First-principles data

Au2CuAl (C2/m); r2SCAN; real part of the relative permittivity at 633 nm -9.8; imaginary part of the dielectric function at 633 nm 11